Relaxed structures from a DFT study of these cases:
- a 2-atom Zn cluster on hydroxylated monoclinic HfO2(-111), with 2.3 terminal OH and 2.3 bridging OH per nm²
- a single Zn adatom on hydroxylated monoclinic HfO2(-111), with 2.3 terminal OH and 2.3 bridging OH per nm²
- a 3-atom Zn cluster on hydroxylated monoclinic HfO2(-111), with 2.3 terminal OH and 2.3 bridging OH per nm²
- a 4-atom Zn cluster on hydroxylated monoclinic HfO2(-111), with 2.3 terminal OH and 2.3 bridging OH per nm²
- a 5-atom Zn cluster on hydroxylated monoclinic HfO2(-111), with 2.3 terminal OH and 2.3 bridging OH per nm²
- a 6-atom Zn cluster on hydroxylated monoclinic HfO2(-111), with 2.3 terminal OH and 2.3 bridging OH per nm²

They can include metastable forms and reference structures, such as a clean host or a free molecule. Learned potentials proposed many of the starting structures, and made any amorphous part.

A slab (H12Hf36O78Zn4), relaxed in r2SCAN+rVV10 with the first 45 atoms held:
130
Lattice="11.8704 0 0 -4.9449 11.0328 0 0 0 29.8" pbc="T T F"
H 5.752 0.768 2.002
H 0.146 4.445 2.002
H 6.412 8.123 2.002
O 6.536 0.736 2.554
O 0.931 4.414 2.554
O 7.197 8.091 2.554
H 7.313 2.318 2.788
H 1.708 5.995 2.788
H -3.897 9.673 2.788
O 7.826 3.063 3.194
O 2.221 6.74 3.194
O -3.384 10.418 3.194
O 10.59 0.437 3.717
O 4.985 4.115 3.717
O -0.62 7.792 3.717
O 4.18 0.523 3.891
O -1.425 4.201 3.891
O 4.84 7.878 3.891
O 1.743 1.993 4.308
Hf 9.5 2.306 4.263
O 8.008 5.67 4.308
Hf 3.895 5.984 4.263
O 2.403 9.348 4.308
Hf -1.71 9.662 4.263
Hf 6.26 0.164 4.484
O 8.253 0.694 4.527
Hf 3.756 2.563 4.467
Hf 0.655 3.842 4.484
O 2.648 4.372 4.527
Hf -1.849 6.241 4.467
Hf 6.92 7.519 4.484
O -2.957 8.05 4.527
Hf 4.416 9.918 4.467
Hf 0.508 0.409 4.787
Hf 6.773 4.087 4.787
Hf 1.168 7.764 4.787
O 5.818 2.115 5.187
O 0.212 5.793 5.187
O 6.478 9.47 5.187
O -0.556 2.245 5.378
O 5.71 5.923 5.378
O 0.105 9.6 5.378
O 8.502 3.201 5.728
O 2.897 6.879 5.728
O -2.708 10.556 5.728
O 3.703 2.779 6.438
O -1.903 6.444 6.436
O 4.359 10.126 6.432
O 6.614 0.154 6.789
O 1.012 3.833 6.803
O 7.276 7.504 6.785
O 0.203 0.302 6.943
O 6.467 3.975 6.94
O 0.865 7.651 6.942
Hf 5.482 1.986 7.308
Hf -0.118 5.658 7.309
Hf 6.154 9.332 7.292
Hf 5.993 5.958 7.537
Hf 0.393 9.637 7.545
O 4.221 0.412 7.602
Hf -0.267 2.285 7.572
O -1.385 4.089 7.612
O 4.878 7.769 7.597
O 9.625 1.679 7.68
Hf 8.518 3.491 7.746
O 4.018 5.358 7.683
Hf 2.905 7.172 7.745
O -1.579 9.037 7.676
Hf -2.701 10.851 7.747
Hf 8.361 0.115 7.98
Hf 2.766 3.786 8.007
Hf -2.837 7.477 7.986
O 1.779 1.8 8.342
O 8.029 5.473 8.335
O 2.43 9.15 8.344
O 7.236 1.953 8.516
O 1.629 5.628 8.534
O -3.978 9.309 8.498
O 5.201 10.349 8.843
O 4.544 2.983 8.878
O -1.055 6.668 8.867
O -0.279 2.527 9.604
O 5.974 6.236 9.57
O 0.39 9.923 9.574
O 8.817 3.528 9.92
O 3.206 7.214 9.909
O -2.405 10.869 9.899
O 2.42 3.663 10.117
O -3.192 7.355 10.069
O 3.065 11.008 10.084
Hf 7.724 5.367 10.449
Hf 1.459 1.661 10.487
Hf 2.131 9.045 10.492
O 5.62 1.403 10.811
Hf 7.611 1.943 10.758
Hf 1.983 5.622 10.774
O 6.255 8.732 10.754
Hf -3.622 9.283 10.795
Hf 5.15 10.556 10.804
Hf 4.469 3.213 10.887
O -0.004 5.08 10.855
Hf -1.126 6.929 10.862
O 0.237 0.072 10.995
O 6.509 3.794 10.95
Hf 4.99 7.154 11.036
O 0.908 7.466 10.958
Hf -0.607 10.839 11.035
Hf -1.278 3.47 11.128
O 9.646 1.522 11.348
O 4.027 5.273 11.409
O -1.551 8.954 11.397
O 3.243 1.625 11.548
O -2.394 5.384 11.499
O 3.912 9.015 11.577
O 0.47 2.633 12.082
O 6.682 6.379 12.129
O 1.076 10.053 12.109
H 7.209 7.175 12.458
H 0.949 3.276 12.626
H 1.588 10.746 12.564
O 7.978 8.605 12.706
O 7.349 1.596 12.815
O 1.731 5.228 12.833
H -3.103 8.513 13.247
H 8.192 1.657 13.286
H 2.551 5.196 13.339
Zn 5.8 2.918 13.566
Zn -0.084 5.963 13.619
Zn 9.742 4.429 13.716
Zn 7.279 4.942 14.043

A slab (H12Hf36O78Zn4), relaxed in r2SCAN+rVV10 with the first 45 atoms held:
130
Lattice="11.8704 0 0 -4.9449 11.0328 0 0 0 29.8" pbc="T T F"
H 5.752 0.768 2.002
H 0.146 4.445 2.002
H 6.412 8.123 2.002
O 6.536 0.736 2.554
O 0.931 4.414 2.554
O 7.197 8.091 2.554
H 7.313 2.318 2.788
H 1.708 5.995 2.788
H -3.897 9.673 2.788
O 7.826 3.063 3.194
O 2.221 6.74 3.194
O -3.384 10.418 3.194
O 10.59 0.437 3.717
O 4.985 4.115 3.717
O -0.62 7.792 3.717
O 4.18 0.523 3.891
O -1.425 4.201 3.891
O 4.84 7.878 3.891
O 1.743 1.993 4.308
Hf 9.5 2.306 4.263
O 8.008 5.67 4.308
Hf 3.895 5.984 4.263
O 2.403 9.348 4.308
Hf -1.71 9.662 4.263
Hf 6.26 0.164 4.484
O 8.253 0.694 4.527
Hf 3.756 2.563 4.467
Hf 0.655 3.842 4.484
O 2.648 4.372 4.527
Hf -1.849 6.241 4.467
Hf 6.92 7.519 4.484
O -2.957 8.05 4.527
Hf 4.416 9.918 4.467
Hf 0.508 0.409 4.787
Hf 6.773 4.087 4.787
Hf 1.168 7.764 4.787
O 5.818 2.115 5.187
O 0.212 5.793 5.187
O 6.478 9.47 5.187
O -0.556 2.245 5.378
O 5.71 5.923 5.378
O 0.105 9.6 5.378
O 8.502 3.201 5.728
O 2.897 6.879 5.728
O -2.708 10.556 5.728
O 3.703 2.768 6.438
O -1.907 6.448 6.432
O 4.359 10.123 6.434
O 6.613 0.158 6.796
O 1.011 3.823 6.79
O 7.274 7.502 6.784
O 0.203 0.298 6.938
O 6.471 3.973 6.942
O 0.864 7.658 6.942
Hf 5.485 1.98 7.301
Hf -0.113 5.657 7.294
Hf 6.154 9.33 7.294
Hf -0.27 2.277 7.54
Hf 5.998 5.955 7.547
O 4.221 0.413 7.614
O -1.385 4.091 7.605
O 4.886 7.767 7.614
Hf 0.389 9.639 7.571
O 9.617 1.683 7.673
Hf 8.513 3.501 7.746
O 4.025 5.354 7.676
Hf 2.907 7.171 7.747
O -1.581 9.036 7.684
Hf -2.696 10.845 7.758
Hf 8.362 0.115 7.983
Hf 2.76 3.796 7.993
Hf -2.85 7.474 7.984
O 8.036 5.474 8.35
O 2.434 9.152 8.342
O 1.766 1.79 8.352
O 7.23 1.953 8.532
O 1.633 5.633 8.493
O -3.975 9.305 8.501
O -1.061 6.68 8.84
O 5.209 10.361 8.843
O 4.558 2.991 8.871
O -0.297 2.535 9.569
O 5.989 6.215 9.577
O 0.391 9.92 9.607
O 8.812 3.529 9.911
O 3.21 7.199 9.912
O -2.4 10.864 9.937
O 2.415 3.675 10.075
O -3.186 7.332 10.082
O 3.089 11.017 10.091
Hf 1.452 1.676 10.488
Hf 7.737 5.367 10.508
Hf 2.136 9.022 10.486
O -0.009 5.064 10.73
O 6.26 8.744 10.732
Hf 7.611 1.942 10.76
Hf 4.488 3.231 10.844
Hf 1.986 5.607 10.798
Hf -1.112 6.887 10.805
Hf -3.611 9.278 10.811
Hf 5.159 10.556 10.805
O 5.624 1.399 10.887
O 0.235 0.091 10.997
Hf -1.254 3.48 11.037
O 6.52 3.776 10.993
Hf 5.01 7.149 11.039
O 0.9 7.441 10.962
Hf -0.614 10.832 11.126
O 9.646 1.569 11.405
O 4.056 5.254 11.403
O -1.539 8.897 11.385
O 3.233 1.688 11.484
O -2.343 5.336 11.574
O 3.928 9.015 11.569
O 0.411 2.711 12.091
O 6.687 6.39 12.098
O 1.13 9.971 12.092
H 0.926 3.451 12.505
H 7.202 7.133 12.51
H 1.653 10.591 12.619
O 1.678 5.043 12.727
O 7.96 8.692 12.732
O 7.415 1.514 12.831
H 8.256 1.501 13.302
H 2.452 5.018 13.297
H -3.145 8.697 13.313
Zn 5.696 1.773 13.837
Zn 3.553 0.235 14.099
Zn 3.306 2.683 14.49
Zn 4.641 1.213 16.132

A slab (H12Hf36O78Zn4), relaxed in r2SCAN+rVV10 with the first 45 atoms held:
130
Lattice="11.8704 0 0 -4.9449 11.0328 0 0 0 29.8" pbc="T T F"
H 5.752 0.768 2.002
H 0.146 4.445 2.002
H 6.412 8.123 2.002
O 6.536 0.736 2.554
O 0.931 4.414 2.554
O 7.197 8.091 2.554
H 7.313 2.318 2.788
H 1.708 5.995 2.788
H -3.897 9.673 2.788
O 7.826 3.063 3.194
O 2.221 6.74 3.194
O -3.384 10.418 3.194
O 10.59 0.437 3.717
O 4.985 4.115 3.717
O -0.62 7.792 3.717
O 4.18 0.523 3.891
O -1.425 4.201 3.891
O 4.84 7.878 3.891
O 1.743 1.993 4.308
Hf 9.5 2.306 4.263
O 8.008 5.67 4.308
Hf 3.895 5.984 4.263
O 2.403 9.348 4.308
Hf -1.71 9.662 4.263
Hf 6.26 0.164 4.484
O 8.253 0.694 4.527
Hf 3.756 2.563 4.467
Hf 0.655 3.842 4.484
O 2.648 4.372 4.527
Hf -1.849 6.241 4.467
Hf 6.92 7.519 4.484
O -2.957 8.05 4.527
Hf 4.416 9.918 4.467
Hf 0.508 0.409 4.787
Hf 6.773 4.087 4.787
Hf 1.168 7.764 4.787
O 5.818 2.115 5.187
O 0.212 5.793 5.187
O 6.478 9.47 5.187
O -0.556 2.245 5.378
O 5.71 5.923 5.378
O 0.105 9.6 5.378
O 8.502 3.201 5.728
O 2.897 6.879 5.728
O -2.708 10.556 5.728
O 3.703 2.779 6.442
O -1.904 6.447 6.432
O 4.358 10.123 6.433
O 6.612 0.157 6.793
O 1.016 3.824 6.798
O 7.273 7.503 6.78
O 0.203 0.3 6.939
O 6.471 3.975 6.944
O 0.865 7.654 6.94
Hf 5.478 1.986 7.312
Hf -0.108 5.655 7.298
Hf 6.153 9.329 7.293
Hf -0.266 2.279 7.545
Hf 5.998 5.956 7.548
Hf 0.392 9.636 7.546
O 4.219 0.413 7.609
O -1.381 4.093 7.607
O 4.883 7.769 7.612
O 9.62 1.683 7.671
Hf 8.516 3.503 7.744
O 4.028 5.355 7.689
O -1.582 9.039 7.675
Hf 2.907 7.168 7.751
Hf -2.702 10.849 7.753
Hf 8.362 0.115 7.977
Hf 2.768 3.79 8.018
Hf -2.848 7.478 7.98
O 8.038 5.479 8.348
O 2.429 9.15 8.347
O 1.768 1.793 8.36
O 7.236 1.953 8.524
O 1.638 5.628 8.506
O -3.979 9.303 8.497
O -1.057 6.692 8.839
O 5.209 10.362 8.843
O 4.545 2.974 8.894
O -0.293 2.531 9.573
O 5.998 6.246 9.574
O 0.389 9.922 9.578
O 8.823 3.535 9.903
O 3.199 7.218 9.922
O -2.413 10.858 9.912
O 2.418 3.657 10.118
O -3.176 7.344 10.082
O 3.08 11.016 10.083
Hf 1.458 1.675 10.504
Hf 7.738 5.371 10.499
Hf 2.131 9.035 10.498
Hf 7.609 1.945 10.737
O -0.02 5.072 10.698
O 6.256 8.756 10.736
O 5.622 1.395 10.844
Hf 1.98 5.612 10.815
Hf -1.114 6.89 10.805
Hf -3.619 9.281 10.812
Hf 5.155 10.569 10.805
Hf 4.481 3.206 10.905
O 6.524 3.778 10.941
O 0.236 0.094 11.012
Hf -1.252 3.485 11.035
Hf 5.005 7.168 11.033
O 0.892 7.459 10.973
Hf -0.61 10.819 11.048
O 9.642 1.573 11.394
O 4.059 5.27 11.376
O -1.542 8.927 11.404
O 3.234 1.615 11.539
O -2.345 5.343 11.57
O 3.92 9.034 11.569
O 0.41 2.718 12.094
O 6.676 6.384 12.097
O 1.074 10.028 12.11
H 0.916 3.469 12.504
H 7.188 7.123 12.523
H 1.597 10.72 12.556
O 1.633 5.064 12.717
O 7.957 8.674 12.726
O 7.386 1.449 12.794
H 8.227 1.413 13.264
H -3.152 8.655 13.313
H 2.331 4.996 13.387
Zn 5.889 2.453 13.746
Zn 4.848 4.777 13.904
Zn 3.454 2.774 14.601
Zn 5.403 3.491 15.986

A slab (H12Hf36O78Zn4), relaxed in r2SCAN+rVV10 with the first 45 atoms held:
130
Lattice="11.8704 0 0 -4.9449 11.0328 0 0 0 29.8" pbc="T T F"
H 5.752 0.768 2.002
H 0.146 4.445 2.002
H 6.412 8.123 2.002
O 6.536 0.736 2.554
O 0.931 4.414 2.554
O 7.197 8.091 2.554
H 7.313 2.318 2.788
H 1.708 5.995 2.788
H -3.897 9.673 2.788
O 7.826 3.063 3.194
O 2.221 6.74 3.194
O -3.384 10.418 3.194
O 10.59 0.437 3.717
O 4.985 4.115 3.717
O -0.62 7.792 3.717
O 4.18 0.523 3.891
O -1.425 4.201 3.891
O 4.84 7.878 3.891
O 1.743 1.993 4.308
Hf 9.5 2.306 4.263
O 8.008 5.67 4.308
Hf 3.895 5.984 4.263
O 2.403 9.348 4.308
Hf -1.71 9.662 4.263
Hf 6.26 0.164 4.484
O 8.253 0.694 4.527
Hf 3.756 2.563 4.467
Hf 0.655 3.842 4.484
O 2.648 4.372 4.527
Hf -1.849 6.241 4.467
Hf 6.92 7.519 4.484
O -2.957 8.05 4.527
Hf 4.416 9.918 4.467
Hf 0.508 0.409 4.787
Hf 6.773 4.087 4.787
Hf 1.168 7.764 4.787
O 5.818 2.115 5.187
O 0.212 5.793 5.187
O 6.478 9.47 5.187
O -0.556 2.245 5.378
O 5.71 5.923 5.378
O 0.105 9.6 5.378
O 8.502 3.201 5.728
O 2.897 6.879 5.728
O -2.708 10.556 5.728
O 3.705 2.781 6.438
O -1.901 6.444 6.435
O 4.36 10.127 6.431
O 6.615 0.154 6.79
O 1.012 3.833 6.805
O 7.276 7.504 6.786
O 0.204 0.302 6.944
O 6.468 3.975 6.941
O 0.867 7.651 6.943
Hf 5.482 1.987 7.309
Hf -0.116 5.659 7.309
Hf 6.155 9.332 7.292
Hf 5.993 5.957 7.537
Hf 0.394 9.636 7.544
O 4.224 0.413 7.599
Hf -0.266 2.284 7.573
O -1.381 4.089 7.613
O 4.88 7.769 7.594
O 9.624 1.677 7.683
Hf 8.521 3.491 7.745
O 4.018 5.357 7.687
Hf 2.907 7.172 7.745
O -1.579 9.037 7.679
Hf -2.699 10.853 7.747
Hf 8.361 0.113 7.979
Hf 2.768 3.783 8.007
Hf -2.835 7.476 7.984
O 1.78 1.799 8.343
O 8.029 5.471 8.336
O 2.429 9.148 8.345
O 7.239 1.954 8.515
O 1.632 5.628 8.533
O -3.975 9.309 8.497
O 5.196 10.338 8.846
O 4.541 2.974 8.881
O -1.058 6.66 8.868
O -0.272 2.533 9.602
O 5.978 6.243 9.569
O 0.392 9.928 9.572
O 8.818 3.527 9.921
O 3.207 7.215 9.909
O -2.405 10.869 9.9
O 2.423 3.664 10.117
O -3.191 7.356 10.066
O 3.066 11.008 10.082
Hf 7.726 5.367 10.446
Hf 1.46 1.663 10.488
Hf 2.134 9.047 10.493
O 5.62 1.403 10.818
Hf 7.612 1.942 10.757
Hf 1.984 5.621 10.774
O 6.254 8.73 10.758
Hf -3.623 9.281 10.792
Hf 5.152 10.558 10.805
Hf 4.472 3.216 10.889
O 6.512 3.794 10.943
O -0.003 5.078 10.857
Hf -1.124 6.932 10.862
O 0.91 7.466 10.948
O 0.24 0.07 10.99
Hf 4.989 7.154 11.036
Hf -0.607 10.84 11.035
Hf -1.279 3.472 11.13
O 9.646 1.52 11.35
O 4.028 5.276 11.412
O -1.55 8.955 11.396
O 3.247 1.627 11.547
O -2.39 5.386 11.492
O 3.914 9.016 11.575
O 0.469 2.631 12.084
O 6.685 6.38 12.137
O 1.076 10.051 12.11
H 7.213 7.186 12.453
H 0.948 3.266 12.637
H 1.592 10.736 12.571
O 7.985 8.599 12.704
O 7.359 1.613 12.819
O 1.731 5.24 12.835
H -3.095 8.498 13.245
H 8.201 1.691 13.29
H 2.546 5.207 13.348
Zn 5.827 2.939 13.554
Zn -0.09 5.951 13.612
Zn 9.727 4.429 13.709
Zn 7.272 4.993 14.003

A slab (H12Hf36O78Zn4), relaxed in r2SCAN+rVV10 with the first 45 atoms held:
130
Lattice="11.8704 0 0 -4.9449 11.0328 0 0 0 29.8" pbc="T T F"
H 5.752 0.768 2.002
H 0.146 4.445 2.002
H 6.412 8.123 2.002
O 6.536 0.736 2.554
O 0.931 4.414 2.554
O 7.197 8.091 2.554
H 7.313 2.318 2.788
H 1.708 5.995 2.788
H -3.897 9.673 2.788
O 7.826 3.063 3.194
O 2.221 6.74 3.194
O -3.384 10.418 3.194
O 10.59 0.437 3.717
O 4.985 4.115 3.717
O -0.62 7.792 3.717
O 4.18 0.523 3.891
O -1.425 4.201 3.891
O 4.84 7.878 3.891
O 1.743 1.993 4.308
Hf 9.5 2.306 4.263
O 8.008 5.67 4.308
Hf 3.895 5.984 4.263
O 2.403 9.348 4.308
Hf -1.71 9.662 4.263
Hf 6.26 0.164 4.484
O 8.253 0.694 4.527
Hf 3.756 2.563 4.467
Hf 0.655 3.842 4.484
O 2.648 4.372 4.527
Hf -1.849 6.241 4.467
Hf 6.92 7.519 4.484
O -2.957 8.05 4.527
Hf 4.416 9.918 4.467
Hf 0.508 0.409 4.787
Hf 6.773 4.087 4.787
Hf 1.168 7.764 4.787
O 5.818 2.115 5.187
O 0.212 5.793 5.187
O 6.478 9.47 5.187
O -0.556 2.245 5.378
O 5.71 5.923 5.378
O 0.105 9.6 5.378
O 8.502 3.201 5.728
O 2.897 6.879 5.728
O -2.708 10.556 5.728
O 3.699 2.771 6.432
O -1.906 6.446 6.434
O 4.363 10.123 6.438
O 6.615 0.145 6.791
O 1.009 3.824 6.784
O 7.273 7.513 6.796
O 0.207 0.295 6.942
O 6.469 3.981 6.942
O 0.863 7.653 6.939
Hf 5.493 1.98 7.294
Hf -0.111 5.653 7.294
Hf 6.146 9.336 7.302
Hf -0.267 2.277 7.547
Hf 0.39 9.632 7.54
O 4.222 0.414 7.604
O -1.379 4.089 7.612
Hf 5.994 5.962 7.572
O 4.882 7.769 7.615
O 9.63 1.676 7.678
Hf 8.512 3.494 7.746
O 4.024 5.359 7.685
O -1.593 9.038 7.674
Hf -2.696 10.857 7.746
Hf 2.909 7.168 7.758
Hf 8.366 0.118 7.993
Hf 2.755 3.796 7.984
Hf -2.848 7.47 7.983
O 8.037 5.474 8.343
O 1.77 1.796 8.351
O 2.426 9.145 8.353
O 7.24 1.956 8.492
O 1.631 5.627 8.499
O -3.979 9.308 8.532
O 4.543 3 8.84
O -1.058 6.68 8.844
O 5.217 10.342 8.873
O -0.277 2.538 9.577
O 5.998 6.248 9.608
O 0.365 9.892 9.568
O 8.816 3.523 9.911
O 3.206 7.185 9.937
O -2.398 10.885 9.912
O 2.421 3.655 10.081
O -3.175 7.339 10.09
O 3.077 11.031 10.076
Hf 1.472 1.69 10.509
Hf 7.742 5.345 10.485
Hf 2.112 9.031 10.488
O 5.594 1.386 10.723
O -0.006 5.067 10.734
Hf 7.591 1.929 10.798
Hf 4.494 3.21 10.804
Hf 1.995 5.6 10.811
Hf -1.105 6.88 10.806
Hf -3.597 9.296 10.76
Hf 5.149 10.588 10.846
O 6.287 8.754 10.894
O 0.256 0.099 10.989
Hf -1.255 3.471 11.04
O 6.506 3.763 10.955
O 0.897 7.446 10.997
Hf -0.593 10.836 11.037
Hf 4.991 7.155 11.127
O 9.66 1.577 11.404
O 4.066 5.221 11.388
O -1.563 8.924 11.404
O 3.895 9.041 11.482
O 3.264 1.66 11.573
O -2.338 5.338 11.569
O 0.422 2.711 12.1
O 6.731 6.287 12.095
O 1.071 10.066 12.091
H 0.937 3.456 12.511
H 1.586 10.805 12.507
H 7.255 6.886 12.644
O 7.279 1.374 12.726
O 1.699 5.014 12.732
O -3.786 8.887 12.833
H 8.046 1.354 13.308
H 2.466 5.019 13.312
H -2.948 8.874 13.308
Zn 6.356 9.118 13.814
Zn 4.178 7.619 14.104
Zn 4.013 10.074 14.471
Zn 5.307 8.597 16.118

A slab (H12Hf36O78Zn4), relaxed in r2SCAN+rVV10 with the first 45 atoms held:
130
Lattice="11.8704 0 0 -4.9449 11.0328 0 0 0 29.8" pbc="T T F"
H 5.752 0.768 2.002
H 0.146 4.445 2.002
H 6.412 8.123 2.002
O 6.536 0.736 2.554
O 0.931 4.414 2.554
O 7.197 8.091 2.554
H 7.313 2.318 2.788
H 1.708 5.995 2.788
H -3.897 9.673 2.788
O 7.826 3.063 3.194
O 2.221 6.74 3.194
O -3.384 10.418 3.194
O 10.59 0.437 3.717
O 4.985 4.115 3.717
O -0.62 7.792 3.717
O 4.18 0.523 3.891
O -1.425 4.201 3.891
O 4.84 7.878 3.891
O 1.743 1.993 4.308
Hf 9.5 2.306 4.263
O 8.008 5.67 4.308
Hf 3.895 5.984 4.263
O 2.403 9.348 4.308
Hf -1.71 9.662 4.263
Hf 6.26 0.164 4.484
O 8.253 0.694 4.527
Hf 3.756 2.563 4.467
Hf 0.655 3.842 4.484
O 2.648 4.372 4.527
Hf -1.849 6.241 4.467
Hf 6.92 7.519 4.484
O -2.957 8.05 4.527
Hf 4.416 9.918 4.467
Hf 0.508 0.409 4.787
Hf 6.773 4.087 4.787
Hf 1.168 7.764 4.787
O 5.818 2.115 5.187
O 0.212 5.793 5.187
O 6.478 9.47 5.187
O -0.556 2.245 5.378
O 5.71 5.923 5.378
O 0.105 9.6 5.378
O 8.502 3.201 5.728
O 2.897 6.879 5.728
O -2.708 10.556 5.728
O 3.701 2.777 6.441
O -1.904 6.446 6.432
O 4.359 10.122 6.432
O 6.611 0.154 6.792
O 1.016 3.823 6.798
O 7.271 7.503 6.781
O 0.206 0.302 6.939
O 6.472 3.976 6.944
O 0.867 7.653 6.94
Hf 5.476 1.987 7.312
Hf -0.107 5.654 7.299
Hf 6.152 9.33 7.293
Hf -0.265 2.28 7.546
Hf 5.998 5.955 7.548
Hf 0.391 9.635 7.545
O 4.221 0.412 7.61
O -1.38 4.093 7.607
O 4.883 7.77 7.616
O 9.62 1.683 7.671
Hf 8.516 3.502 7.744
O 4.027 5.355 7.689
O -1.584 9.039 7.673
Hf 2.906 7.167 7.752
Hf -2.701 10.85 7.753
Hf 8.362 0.116 7.976
Hf 2.771 3.788 8.02
Hf -2.848 7.478 7.978
O 8.036 5.478 8.349
O 1.768 1.795 8.366
O 2.429 9.148 8.35
O 7.238 1.953 8.519
O 1.639 5.626 8.508
O -3.978 9.303 8.495
O -1.059 6.691 8.84
O 5.208 10.364 8.844
O 4.542 2.969 8.888
O -0.293 2.529 9.576
O 5.994 6.243 9.574
O 0.388 9.916 9.578
O 8.824 3.533 9.903
O 3.198 7.21 9.927
O -2.415 10.856 9.912
O 2.43 3.661 10.128
O -3.177 7.344 10.081
O 3.08 11.018 10.08
Hf 1.458 1.675 10.509
Hf 7.736 5.37 10.496
Hf 2.13 9.035 10.498
Hf 7.606 1.944 10.739
O -0.022 5.071 10.695
O 6.255 8.76 10.731
O 5.617 1.391 10.83
Hf 1.973 5.611 10.826
Hf -1.117 6.892 10.805
Hf -3.618 9.28 10.811
Hf 5.154 10.578 10.805
Hf 4.483 3.189 10.91
O 6.523 3.777 10.922
O 0.237 0.095 11.012
Hf -1.254 3.484 11.037
Hf 5.007 7.183 11.026
O 0.892 7.457 10.977
Hf -0.612 10.814 11.049
O 9.637 1.573 11.399
O 4.063 5.279 11.416
O -1.545 8.926 11.409
O 3.237 1.606 11.543
O -2.345 5.344 11.568
O 3.922 9.04 11.564
O 0.408 2.717 12.096
O 6.669 6.382 12.097
O 1.076 10.031 12.108
H 0.911 3.467 12.51
H 7.182 7.116 12.53
H 1.598 10.725 12.554
O 1.616 5.071 12.726
O 7.954 8.675 12.724
O 7.361 1.454 12.789
H 8.189 1.424 13.283
H -3.165 8.662 13.322
H 2.291 4.993 13.419
Zn 4.772 4.77 13.627
Zn 5.833 2.444 13.745
Zn 3.539 2.898 14.835
Zn 5.648 3.866 15.783

A slab (H12Hf36O78Zn4), relaxed in PBEsol with the first 45 atoms held:
130
Lattice="11.8704 0 0 -4.9449 11.0328 0 0 0 29.8" pbc="T T F"
H 5.752 0.768 2.002
H 0.146 4.445 2.002
H 6.412 8.123 2.002
O 6.536 0.736 2.554
O 0.931 4.414 2.554
O 7.197 8.091 2.554
H 7.313 2.318 2.788
H 1.708 5.995 2.788
H -3.897 9.673 2.788
O 7.826 3.063 3.194
O 2.221 6.74 3.194
O -3.384 10.418 3.194
O 10.59 0.437 3.717
O 4.985 4.115 3.717
O -0.62 7.792 3.717
O 4.18 0.523 3.891
O -1.425 4.201 3.891
O 4.84 7.878 3.891
O 1.743 1.993 4.308
Hf 9.5 2.306 4.263
O 8.008 5.67 4.308
Hf 3.895 5.984 4.263
O 2.403 9.348 4.308
Hf -1.71 9.662 4.263
Hf 6.26 0.164 4.484
O 8.253 0.694 4.527
Hf 3.756 2.563 4.467
Hf 0.655 3.842 4.484
O 2.648 4.372 4.527
Hf -1.849 6.241 4.467
Hf 6.92 7.519 4.484
O -2.957 8.05 4.527
Hf 4.416 9.918 4.467
Hf 0.508 0.409 4.787
Hf 6.773 4.087 4.787
Hf 1.168 7.764 4.787
O 5.818 2.115 5.187
O 0.212 5.793 5.187
O 6.478 9.47 5.187
O -0.556 2.245 5.378
O 5.71 5.923 5.378
O 0.105 9.6 5.378
O 8.502 3.201 5.728
O 2.897 6.879 5.728
O -2.708 10.556 5.728
O 3.705 2.784 6.436
O -1.901 6.447 6.435
O 4.361 10.131 6.431
O 6.614 0.156 6.791
O 1.011 3.835 6.805
O 7.276 7.509 6.786
O 0.207 0.303 6.941
O 6.472 3.977 6.938
O 0.87 7.652 6.939
Hf 5.48 1.984 7.303
Hf -0.118 5.656 7.303
Hf 6.154 9.329 7.285
Hf 5.996 5.962 7.535
Hf 0.396 9.64 7.543
O 4.22 0.413 7.594
Hf -0.263 2.288 7.57
O -1.386 4.09 7.609
O 4.876 7.77 7.584
O 9.626 1.681 7.689
Hf 8.514 3.491 7.746
O 4.021 5.362 7.691
Hf 2.903 7.173 7.746
O -1.579 9.042 7.682
Hf -2.704 10.854 7.748
Hf 8.362 0.119 7.983
Hf 2.769 3.79 8.009
Hf -2.833 7.482 7.987
O 1.777 1.801 8.346
O 8.022 5.474 8.339
O 2.424 9.151 8.348
O 7.238 1.952 8.513
O 1.633 5.628 8.531
O -3.978 9.309 8.503
O 5.2 10.343 8.84
O 4.54 2.974 8.872
O -1.055 6.665 8.861
O -0.277 2.533 9.597
O 5.974 6.254 9.568
O 0.389 9.932 9.571
O 8.812 3.531 9.919
O 3.202 7.216 9.912
O -2.409 10.873 9.902
O 2.425 3.667 10.113
O -3.185 7.359 10.064
O 3.068 11.012 10.08
Hf 1.453 1.666 10.49
Hf 7.719 5.372 10.452
Hf 2.131 9.05 10.495
O 5.617 1.409 10.809
Hf 7.612 1.948 10.753
O -0.005 5.084 10.839
Hf 1.985 5.626 10.769
O 6.257 8.744 10.774
Hf -3.62 9.287 10.784
Hf 5.147 10.559 10.799
Hf 4.465 3.213 10.882
O 6.507 3.797 10.944
Hf -1.124 6.931 10.856
O 0.239 0.075 11.007
Hf 4.994 7.157 11.041
O 0.91 7.469 10.972
Hf -0.605 10.843 11.037
Hf -1.279 3.476 11.117
O 9.643 1.529 11.352
O 4.022 5.281 11.418
O -1.556 8.959 11.408
O 3.247 1.63 11.543
O -2.385 5.384 11.485
O 3.917 9.022 11.567
O 0.471 2.663 12.077
O 6.689 6.397 12.126
O 1.086 10.076 12.102
H 7.242 7.237 12.442
H 1.604 10.808 12.527
H 0.966 3.374 12.554
O 7.983 8.533 12.684
O 7.334 1.549 12.8
O 1.7 5.141 12.808
H -3.07 8.405 13.198
H 8.182 1.624 13.281
H 2.522 5.111 13.331
Zn 5.796 2.936 13.528
Zn -0.14 5.919 13.594
Zn 9.693 4.37 13.713
Zn 7.25 4.972 13.982
